Q: What does PET-OMat-S (machine-learned potential) give for P substituting for Se (site 1 of 2) in SnPtS2Se2 in P3m1 (1 in 8) (remark: doubtful: it includes the strain energy of another functional's geometry)?
A: The energy of substitution is 1.42 eV.

Q: What does DFT (PBE) give for a (111)-oriented surface of L12 NiFe3 (8.0 Å thin film) (remark: doubtful: it includes the strain energy of another functional's geometry)?
A: The specific surface energy is 2.12 J/m^2.